Simulation summary

Compound  Symmetry  System  Method  Remark  Result
gas-phase dissociation Nb(NtBu)F3 → Nb(NtBu)F2 + F  -  -  ωB97M-V//ωB97X-D3(BJ)  not checked against measurements  bond dissociation energy at 0 K 6.15 eV
zinc-blende gallium monoarsenide  F-43m  Si(As)-Si(Ga) complex, charge 0, C3v symmetry, local vibrational mode: the 4th highest of 4  DFT-r2SCAN  may lie within the host's longitudinal optical band  isotope shift of the harmonic wavenumber (³⁰Si in place of ²⁸Si at both of the defect's Si) -3.5 cm-1
L10 PdZn  P4/mmm  r2SCAN structure  LAK + Boltzmann transport with a constant relaxation time  the same calculation in r2SCAN missed its lab check on Hall coefficients for a constant mean free path; the mean Hall coefficient's sign depends on the scattering that is assumed; so anisotropic that a polycrystal's value can lie far from the mean  ordinary weak-field Hall coefficient at 295 K (negative if electron-like) (field along a) -0.149 ×10⁻¹⁰ m³/C; ordinary weak-field Hall coefficient at 295 K (negative if electron-like) (field along c) 1.13 ×10⁻¹⁰ m³/C; ordinary weak-field Hall coefficient at 295 K (negative if electron-like) (averaged over directions) 0.278 ×10⁻¹⁰ m³/C
Cl on As's site in free-standing monolayer arsenene (buckled honeycomb)  -  -  rev-vdW-DF2  the same atoms are lower as another defect; such values missed their lab check  transition level above valence band (0/-1) 1.48 eV; transition level below conduction band (0/-1) 0.09 eV; transition level relative to the vacuum level (0/-1) -4.01 eV
tantalum(IV) carbide (TaC)  Fm-3m  random substitution of carbon by oxygen, 2.9 per 100 lattice sites, or 6% of the C sites  r2SCAN on PBEsol geometries  -  density of states at the Fermi level 0.30 states/(eV atom)
the reaction cyclo[C(CH2CH3)CH2CH2CHCH]* → EtCpH* + H* on Al/Ir-terminated IrAl(110)  -  EtCpH: 1-ethylcyclopentadiene  RPBE//rev-vdW-DF2  not checked against measurements  reaction energy (each species adsorbed separately) -0.62 eV
the reaction cyclo[CH(O)CH2CH2CHCHCH]* → chd* + O* on Ru(0001)  -  chd: 1,3-cyclohexadiene  harmonic transition-state theory on rev-vdW-DF2  this method missed its lab check on barriers  log10 of the forward rate constant in s⁻¹ (200 °C) 7.4; log10 of the forward rate constant in s⁻¹ (300 °C) 8.5; log10 of the forward rate constant in s⁻¹ (400 °C) 9.3; log10 of the backward rate constant in s⁻¹ (300 °C, per site at unit coverages) 0.1
sp²-bonded a-BN  -  reaction B-N + HF → B-F + H-N of one molecule with one B-N bond, at one 1.46 Å bond picked for a low transition state, with the attacked B bonded to 3 N, and the leaving N to 3 B at angles of 95° and 139° to the bond  PBE0-D3(BJ) on r2SCAN+rVV10 geometries  the same calculation in r2SCAN+rVV10 missed its lab check on reaction energies; the glass is a bond-switching model; other bonds change too  reaction energy (from the free gas and the empty glass, negative if favourable) -2.27 eV
gaseous AlMe3(SMe2)⁺  -  doublet, cation of: (dimethyl sulfide)trimethylaluminium  ωB97X-D3(BJ)  -  Hirshfeld charge on the Al atom 0.50 e; least positive Hirshfeld charge on one methyl ligand -0.11 e; most positive Hirshfeld charge on one methyl ligand 0.25 e; Hirshfeld charge on the dimethyl sulfide ligand 0.48 e; Hirshfeld spin population on the Al atom 0.12; lowest Hirshfeld spin population on one methyl ligand 0.05
AlClI2 adsorbed on Al/Rh-terminated RhAl(110)  -  -  detailed balance with unit sticking on optB88-vdW//rev-vdW-DF2  the same calculation in rev-vdW-DF2 missed its lab check on binding energies; a pose with a barely broken bond is lower; some starts fell apart, so it may be short-lived  log10 of the desorption rate constant in s⁻¹ (200 °C) -9.0; log10 of the desorption rate constant in s⁻¹ (300 °C) -4.5; log10 of the desorption rate constant in s⁻¹ (400 °C) -1.4
anatase titanium(IV) oxide  -  V(Ti)-H(i) complex, charge -3, atom: Ti with 6 O at 1.81 to 2.17 Å, 2.9 Å from the defect  HSE06 ΔSCF on r2SCAN geometries  such values missed their lab check, which had only other elements  core-level Ti 2p binding-energy shift (relative to the perfect crystal) -0.78 eV
amorphous SiBCN containing 8 atomic percent hydrogen (modeled as Si28B24N54C8H10)  -  reaction Si-C + H2 → Si-H + H-C of one molecule with one Si-C bond, at one 1.77 Å bond picked for a low transition state and for a low product, with the attacked Si bonded to 2 N and 1 C, and the leaving C to 1 B and 2 Si at angles of 110° and 117° to the bond  transition-state theory on r2SCAN+rVV10  not checked against measurements; the glass is a bond-switching model; other bonds change too; the attacked bond doesn't fully break; no tunnelling or back reaction  log10 of the prefactor in s⁻¹ (including the zero-point term, 25 °C) 10.2; log10 of the prefactor in s⁻¹ (including the zero-point term, 400 °C) 10.1; log10 of the prefactor in s⁻¹ (including the zero-point term, 900 °C) 9.9
dissociative electron attachment to gas-phase SbOF2 yielding SbF2⁻ + O  -  -  r2SCAN-D4//ωB97X-D3(BJ)  not checked against measurements  thermochemical threshold energy at 0 K 2.07 eV
interstitial H near the interface of Hf0.5Zr0.5O2/SiO2 on Si(001)  -  1.4 Å into the amorphous Hf0.5Zr0.5O2 from interface 3, the second interface of SiO2 with Hf0.5Zr0.5O2, bonded to 1 O at charge +1, bonded to 2 Hf + 1 Zr at charge -1, Fermi level at the VBM of Si, against H2 molecules  DFT-HSE06  one site in one model; not checked against measurements  formation energy (charge +1) -0.33 eV
an isolated pair of neutral F and Y atoms  -  lowest electronic state found, head-on collision, by centre-of-mass energy  scalar-relativistic ωB97M-V  not checked against measurements  distance of closest approach (at 1 eV) 1.399 Å; distance of closest approach (at 3 eV) 1.358 Å; distance of closest approach (at 10 eV) 1.253 Å; distance of closest approach (at 30 eV) 1.085 Å; distance of closest approach (at 100 eV) 0.861 Å; distance of closest approach (at 300 eV) 0.662 Å
hexafluoroacetylacetone (enol) adsorbed on bare bixbyite Y2O3(111)  -  coverage 0.52 per nm², intact  HSE06-D3//r2SCAN+rVV10  not checked against measurements; at best metastable, as a reacted form is lower in r2SCAN+rVV10  adsorption energy (negative if bound) -3.21 eV
low quartz (silicon(IV) oxide)  -  Se(O) defect, net spin 2 μB at charge +2 and 1 μB at charge +1, in a metastable form at charge +2  DD-r2SCAN  -  mass-weighted displacement ΔQ between the charge states (+2/+1) 9.02 amu^½ Å; largest displacement of an atom between the charge states (+2/+1) 1.16 Å
gas-phase reaction [Ga(OMe)3]2 → 2 Ga(OMe)3  -  -  a collision-limit estimate on PBE0-D3(BJ)  not checked against measurements  log10 of an upper bound on the high-pressure rate constant in s⁻¹ (200 °C) -1.9; log10 of an upper bound on the high-pressure rate constant in s⁻¹ (300 °C) 1.8; log10 of an upper bound on the high-pressure rate constant in s⁻¹ (400 °C) 4.4
adsorbed CH3N(CH)CCH on Al/Co-terminated CoAl(110)  -  -  r2SCAN+rVV10//rev-vdW-DF2  the same calculation in rev-vdW-DF2 missed its lab check; the slab's lower magnetic state isn't used  formation energy (against CH4(g), NH3(g) and H2(g)) 4.64 eV
hydroxylated α-Al2O3(0001), with 15.3 bridging OH per nm²  -  C atom (in C4H12NSi; bonded to N and 3 C) of the adsorbed product of the step O-H* + SiH2(NHtBu)2 → O-SiH2(NHtBu)* + tBuNH2, coverage 0.73 per nm²  PBEsol ΔSCF on r2SCAN+rVV10 geometries  its lab check passed, but had no case like this; the product may have lower forms  core-level C 1s binding energy (from the vacuum level of the adsorbate-free surface, calibrated to one measured line) 290.76 eV
a-Si3N4 surface bearing 4.3 NH2 groups and 4.3 NH groups per nm²  -  full inhibitor layer of HCOOH (bound by HCOOH + NH2* → CHO2* + NH3), 1.16 nm² cell, 4.3 molecules per nm²  r2SCAN+rVV10  one patch of a glass that a learned potential made; the slab has a lower form  diameter of the widest opening once the most weakly held molecule is removed 4.5 Å; fraction of the surface covered by the molecules' van der Waals spheres 0.56; diameter of the widest opening 4.6 Å; mean height of the molecules' top atoms above the surface 1.8 Å
C  Fd-3m  Mo on C's site, charge -1, 1 unpaired electron, no free-carrier scattering  r2SCAN + T-matrix and Boltzmann transport  this method missed its lab check on dopants that give free carriers; leaves out scattering by the defect's spin or reorientation; rough, as its electronic state depends on the k-points; the force constants are rough  threshold defect concentration (lowering the lattice thermal conductivity at 300 K by 10%) 1.1e+18 cm⁻³; threshold defect concentration (lowering the lattice thermal conductivity at 300 K by 50%) 1.7e+19 cm⁻³
Hf-N bond breaking by aqueous HCl etchant on surface-oxidized Hf nitride (surface cluster model Hf(OH)3-NHHf(OH)3)  -  3 further explicit waters, etchant at 1 mol/L, its parts already together, a path on which the metal first binds the new group  ωB97M-V/SMD//B3LYP-D4  this method missed its lab check; the metal has fewer neighbors than in many solids, so may react far more easily than its film; the metal may hold too few waters; ωB97M-V's barriers on metals are below measured ones; forms with a further bridge, which can be much lower, were left out  gas-phase electronic part of the Gibbs energy barrier at 25 °C 92.8 kJ/mol; continuum solvation part of the Gibbs energy barrier at 25 °C -34.9 kJ/mol; zero-point part of the Gibbs energy barrier at 25 °C 0.1 kJ/mol; thermal enthalpy part of the Gibbs energy barrier at 25 °C -3.9 kJ/mol; entropic (-TΔS) part of the Gibbs energy barrier at 25 °C 8.5 kJ/mol
gaseous Re(OMe)  -  name: methoxorhenium  r2SCAN-D4//ωB97X-D3(BJ)  not checked against measurements  vertical ionization energy 6.99 eV; adiabatic ionization energy 6.94 eV; vertical electron affinity 0.69 eV; adiabatic electron affinity 0.92 eV; anion vertical detachment energy 1.11 eV
m-ZrO2 (011) slab in vacuum (P21/c, 8 cation layers)  -  with 1 × (3 O replaced by 2 N) on each face per 38 Å² cell  r2SCAN+rVV10  not checked against measurements  surface energy (mean of both faces, relative to the crystal and free NH3 and H2O at 0 K) 3.94 J/m2; energy relative to the bulk monoclinic (P21/c) phase and free NH3 and H2O at 0 K 1166.7 meV per cation; energy change from the bare film (per 3 O replaced by 2 N, taking up NH3 and giving off H2O, negative if favorable) 5.068 eV; magnitude of the difference between its faces' vacuum levels 0.00 eV; change in ionisation energy from the bare film (from the bulk band edge, mean of both faces) -0.46 eV
gaseous bis(acetylacetonato)nickel (Ni(acac)2)  -  O atom (bonded to C and Ni; one of 4 alike), isolated molecule  r2SCAN ΔSCF on r2SCAN+rVV10 geometries  its lab check passed, but lacked some of these elements  core-level O 1s binding energy (from the vacuum level, calibrated to one measured line) 537.08 eV; core-level O 1s binding-energy shift (relative to O bonded to 2 H in gaseous H2O) -2.82 eV; initial-state part of the O 1s shift (relative to O bonded to 2 H in gaseous H2O) 0.03 eV; final-state (screening) part of the O 1s shift (relative to O bonded to 2 H in gaseous H2O) -2.85 eV
gaseous pyrazine⁺  -  doublet, cation of: pyrazine  ωB97X-D3(BJ)  -  C-H bond length 1.087 Å; C-C bond length 1.430 Å; C-N bond length 1.299 Å
S substituting for Ru at the metastable form of the coincidence interface of RuAl(110) with O-terminated α-quartz SiO2(0001)  -  one solute atom per 1.26 nm², matched at 10:6 surface cells, rotated by 0°, SiO2 strained by 1.1% and -1%  RPBE  not checked against measurements; an idealized interface, with no sites tried inside the SiO2; the partner has distorted; the clean interface may be only metastable; a lower, rearranged form isn't counted; the host has moments that may be an artifact; the interface was relaxed in a higher electronic state  segregation energy from a substitutional site in bulk RuAl (negative if bound) (most stable site) -3.99 eV
strontium-doped tetragonal ZrO2 (space group P42/nmc) with Sr on 6.25% of its cation sites and compensating vacancies on 3.12% of its O sites  -  clamped to the polar phase's (001) plane at 0% biaxial strain, in its own lowest orientation, one quasi-random Zr30Sr2O62 cell  DFT-PBEsol  not checked against measurements; the tetragonal cell is distorted, and is tetragonal only on average  shortest edge of the pseudocubic cell 5.056 Å; middle edge of the pseudocubic cell 5.120 Å; longest edge of the pseudocubic cell 5.279 Å
gas-phase reaction Al(CH3CH(CH3)O)(CH3)2 + Si(NH2)4 → Al(CH3)2(NH2) + Si(NH2)3(OCH(CH3)2)  -  second reactant: a molecular model of an amino group; surface modeled: silicon nitride  ωB97M-V//ωB97X-D3(BJ)  -  Eckart tunneling factor at the highest transition state (100 °C) 1; Eckart tunneling factor at the highest transition state (200 °C) 1; Eckart tunneling factor at the highest transition state (300 °C) 1; Eckart tunneling factor at the highest transition state (400 °C) 1
clean W(110)  -  reaction [CH2O]* + Ru(EtCp)2 → EtCp* + [CH2O]Ru(EtCp)* (Ru(EtCp)2 = bis(ethylcyclopentadienyl)ruthenium) at a full inhibitor layer of trimethoxy(propyl)silane (bound by Si(nPr)(OMe)3 → SiC5H13O2* + CH2O* + ½ H2; 2.0 per nm²), 1.48 nm² cell, gas at 10 Pa  transition-state theory on r2SCAN+rVV10  not checked against measurements; from a constrained structure, not a true saddle; with estimated vibrations  log10 of the prefactor of the reaction from the adsorbed state in s⁻¹ (250 °C) 12.6; log10 of the rate constant of the reaction from the adsorbed state in s⁻¹ (250 °C) -40.0
gas-phase dissociation AlMe3(thf)⁺ → AlMe3 + THF⁺  -  thf: tetrahydrofuran  ωB97M-V//ωB97X-D3(BJ)  not checked against measurements  dissociation energy at 0 K 2.53 eV